DFT results

| crystal | case | functional | remark | N↑ − N↓ in the atom's Voronoi cell [electrons] | Ns↑ − Ns↓ in the atom's PAW sphere [electrons] | atomic p spin population ρp (PAW sphere) [electrons] | d-projected spin magnetization within the atom's PAW sphere [electrons] |
|---|---|---|---|---|---|---|---|
| cubic GaP | gallium-on-phosphorus antisite defect, charge 0, spin 1, about C3v symmetry, nucleus: Ga with 4 P at 2.35 to 2.36 Å, 6.05 Å from the atom with the most spin, mean of 3 alike | HSE | the ground state is unsure | 0.009 | 0.002 | 0.007 | 0.002 |